{"formula": "Zn_Hf defect near the interface between amorphous HfO2 and the amorphous InGaZn4O7 beneath it", "case": "at a depth of 1.0 Å in amorphous HfO2 from interface 1, 5-fold coordinated by O", "xc": "HSE06", "remark": "one site in one model", "total spin magnetization in charge state -1 [Bohr magnetons]": 1, "nearest-neighbour distance of the Zn atom (Zn–O), q = -1 [Å]": 1.934, "IAO partial charge on Zn (charge state -1) [e]": 1.50, "peak single-atom spin from Hirshfeld population analysis, on O, in the -1 charge state [Bohr magnetons]": 0.50}
{"formula": "oxygen interstitial near the heterointerface of an amorphous SiO2 film on amorphous InGaZnO4", "case": "1.7 Å into the amorphous InGaZnO4 from interface 2, bonded to 1 O at charge +2, bonded to 1 Ga + 1 In + 1 Zn at charge -2", "xc": "HSE06", "remark": "one site in one model", "total spin magnetization in charge state +1 [Bohr magnetons]": 1, "shortest bond length of the O atom, to O, charge state +1 [Å]": 1.31, "IAO partial charge on O (charge state +1) [e]": -0.25, "peak single-atom spin from Hirshfeld population analysis, on O, in the +1 charge state [Bohr magnetons]": 0.47}
{"formula": "freestanding 1T-HfSe2 monolayer with one O adatom", "xc": "HSE06", "remark": "the same atoms are lower as another defect; such sites, shapes and spins missed their lab check", "M_tot (spin only, q = 0) [Bohr magnetons]": 0.0, "nearest-neighbour O–Se distance in charge state 0 [Å]": 1.79, "vertical distance of O above the outermost atomic plane, charge 0 [Å]": 0.08, "net atomic charge of O from Bader analysis, charge state 0 [e]": -1.17, "M_tot (spin only, q = -2) [Bohr magnetons]": 0.0, "nearest-neighbour O–Hf distance in charge state -2 [Å]": 1.77}
{"formula": "SiO2/Si(111)", "case": "Si dangling bond (backed by three Si, a centre of the Pb family) near the interface, 0.8 angstroms inside the silicon from interface 2", "xc": "HSE06", "remark": "one site in one model", "total spin magnetization in charge state +1 [Bohr magnetons]": 0.00, "shortest bond length of the Si atom, to Si, charge state +1 [Å]": 2.312, "IAO partial charge on Si (charge state +1) [e]": 0.27}
{"formula": "a Si vacancy near the interface of SiO2 on Si0.75Ge0.25(001) strained to Si", "case": "2.0 Å into the Si0.75Ge0.25 from interface 2, at a site bonded to 4 Si", "xc": "HSE06", "remark": "one site in one model; the defect moves or rebonds away from this site", "total spin magnetization in charge state -1 [Bohr magnetons]": 1, "shortest Si-Si distance across the vacancy in charge state -1 [Å]": 2.39, "peak single-atom spin from Hirshfeld population analysis, on Si, in the -1 charge state [Bohr magnetons]": 0.49}
{"formula": "O on As's site with added H near the interface of Al2O3 on As-terminated In0.5Ga0.5As(001)", "case": "depth 4.4 Å in the In0.5Ga0.5As, upper As-terminated (001) face against Al2O3, interface 1", "xc": "HSE06", "remark": "one site in one model; its depth differs with its charge", "total spin magnetization in charge state +2 [Bohr magnetons]": 0.00}
{"formula": "Ga on Se's site in free-standing monolayer 2H-MoSe2", "xc": "HSE06", "remark": "such sites, shapes and spins missed their lab check", "M_tot (spin only, q = -1) [Bohr magnetons]": 0.0, "nearest-neighbour Ga–Mo distance in charge state -1 [Å]": 2.49, "net atomic charge of Ga from Bader analysis, charge state -1 [e]": 0.30}
{"formula": "Cl on Se's site in free-standing monolayer SnSe (puckered)", "xc": "HSE06", "remark": "such sites, shapes and spins missed their lab check", "M_tot (spin only, q = -2) [Bohr magnetons]": 1, "nearest-neighbour Cl–Sn distance in charge state -2 [Å]": 2.54, "vertical distance of Cl above the outermost atomic plane, charge -2 [Å]": 2.54, "net atomic charge of Cl from Bader analysis, charge state -2 [e]": -0.72}
{"formula": "added Mg atom in a-Si:H (H content 10 at.%)", "case": "net charge +1, mean of per-cell minimum-energy sites", "xc": "r2SCAN", "remark": "a learned potential made the glass; charge or spin leaves the guest in some cells", "total spin magnetic moment [Bohr magnetons]": 1}
{"formula": "V_O near the interface of HfO2/SiO2 on Si0.75Ge0.25(001) pseudomorphically strained to Si", "case": "2.2 Å into the amorphous SiO2 from interface 1, the upper (001) face of Si0.75Ge0.25 against SiO2, at a site bonded to 2 Si", "xc": "HSE06", "remark": "one site in one model", "total spin magnetization in charge state +2 [Bohr magnetons]": 0.00, "shortest Si-Si distance across the vacancy in charge state +2 [Å]": 4.01}
{"formula": "hydrogen interstitial near the heterointerface of an amorphous ZrO2 film on amorphous Al2O3", "case": "host a-ZrO2, depth from interface 1: 2.8 Å, bonded neighbors: 1 O at q = +1, 2 Zr at q = -1", "xc": "HSE06", "remark": "one site in one model", "total spin magnetization in charge state -1 [Bohr magnetons]": 0.00, "nearest-neighbour distance of the H atom (H–Zr), q = -1 [Å]": 1.969, "IAO partial charge on H (charge state -1) [e]": -0.25}
{"formula": "O vacancy with added NH near the interface of amorphous Al2O3 on bixbyite In2O3(001)", "case": "at a depth of 0.0 Å from interface 1 in bixbyite In2O3", "xc": "HSE06", "remark": "one site in one model", "total spin magnetization in charge state +2 [Bohr magnetons]": 0.00}
{"formula": "V_O + H + F complex near the a-Al2O3/a-InGaZnO4 interface", "case": "0.7 angstroms inside the InGaZnO4 (amorphous) from interface 2", "xc": "HSE06", "remark": "one site in one model", "total spin magnetization in charge state +1 [Bohr magnetons]": 1, "peak single-atom spin from Hirshfeld population analysis, on O, in the +1 charge state [Bohr magnetons]": 0.51}
{"formula": "individual O2 molecule on an unsupported graphene monolayer containing a single-ring six-vacancy cluster with 6 O_C substitutions on its rim", "case": "in its physisorption well on the way out", "xc": "rev-vdW-DF2 on r2SCAN+rVV10 geometries", "net magnetic moment [Bohr magnetons]": 2}
{"formula": "one Br atom on free-standing monolayer 1H-WS2 with one S vacancy in the upper face", "case": "at the transition state for passing through", "xc": "RPBE-D3(0) on r2SCAN+rVV10 geometries", "remark": "bonds of the sheet break open", "net magnetic moment [Bohr magnetons]": 1}
{"formula": "substitutional Al on the N site (Al_N) in freestanding monolayer h-BN", "xc": "HSE06", "remark": "the same atoms are lower as another defect; such sites, shapes and spins missed their lab check", "M_tot (spin only, q = +1) [Bohr magnetons]": 1, "nearest-neighbour Al–B distance in charge state +1 [Å]": 2.25, "net atomic charge of Al from Bader analysis, charge state +1 [e]": 0.91, "M_tot (spin only, q = 0) [Bohr magnetons]": 0.0, "nearest-neighbour Al–B distance in charge state 0 [Å]": 2.13, "net atomic charge of Al from Bader analysis, charge state 0 [e]": 0.96}
{"formula": "in-layer tungsten interstitial in freestanding single-layer 2H-WSe2 biaxially stretched by 4%", "xc": "HSE06", "remark": "such sites, shapes and spins missed their lab check", "M_tot (spin only, q = +1) [Bohr magnetons]": 1, "M_tot (spin only, q = 0) [Bohr magnetons]": 0.0}
{"formula": "an N dangling bond (backed by two Ga and one Al) near the interface of SiO2 on the polar faces of Al0.25Ga0.75N", "case": "1.1 Å into the Al0.25Ga0.75N from interface 2, the N face, (000-1), of Al0.25Ga0.75N against SiO2", "xc": "HSE06", "remark": "one site in one model", "total spin magnetization in charge state -1 [Bohr magnetons]": 0.00, "nearest-neighbour distance of the N atom (N–Al), q = -1 [Å]": 1.792, "IAO partial charge on N (charge state -1) [e]": -0.99}
{"formula": "O vacancy with added NH near the interface of amorphous HfO2 on amorphous In2O3", "case": "0.0 angstroms inside the HfO2 (amorphous) from interface 1", "xc": "HSE06", "remark": "one site in one model", "total spin magnetization in charge state +1 [Bohr magnetons]": 1, "peak single-atom spin from Hirshfeld population analysis, on N, in the +1 charge state [Bohr magnetons]": 0.58}
{"formula": "S_P point defect in unsupported 1L black phosphorus", "xc": "HSE06", "remark": "such sites, shapes and spins missed their lab check", "M_tot (spin only, q = +1) [Bohr magnetons]": 0.0, "nearest-neighbour S–P distance in charge state +1 [Å]": 2.19, "net atomic charge of S from Bader analysis, charge state +1 [e]": -0.58, "M_tot (spin only, q = 0) [Bohr magnetons]": 1, "nearest-neighbour S–P distance in charge state 0 [Å]": 2.14, "net atomic charge of S from Bader analysis, charge state 0 [e]": -0.64}
{"formula": "Se-site Ge in free-standing InSe single layer", "xc": "HSE06", "remark": "such sites, shapes and spins missed their lab check", "M_tot (spin only, q = 0) [Bohr magnetons]": 0.0, "nearest-neighbour Ge–In distance in charge state 0 [Å]": 2.51, "net atomic charge of Ge from Bader analysis, charge state 0 [e]": -0.51, "M_tot (spin only, q = -1) [Bohr magnetons]": 1, "nearest-neighbour Ge–In distance in charge state -1 [Å]": 2.59, "net atomic charge of Ge from Bader analysis, charge state -1 [e]": -0.36}
{"formula": "individual B atom on a suspended, defect-free single-layer h-BN membrane", "case": "permeation TS", "xc": "RPBE-D3(0) on r2SCAN+rVV10 geometries", "remark": "bonds of the sheet break open; changing places with one of the sheet's atoms may be far easier", "net magnetic moment [Bohr magnetons]": 1}
{"formula": "one H atom on free-standing monolayer 1H-WS2 with one S vacancy in the upper face", "case": "where it lands from above", "xc": "RPBE-D3(0) on r2SCAN+rVV10 geometries", "net magnetic moment [Bohr magnetons]": 1}
{"formula": "an extra K atom in hydrogenated amorphous silicon carbide (SiC:H) with 42% H", "case": "charge +1, mean over cells", "xc": "r2SCAN", "remark": "the glass is a bond-switching model", "total magnetisation at the diffusion saddle point [Bohr magnetons]": 0, "nearest-neighbor distance of K at the transition state of migration [Å]": 2.11, "transition-state strain energy of the glass matrix for migration [eV]": 0.82}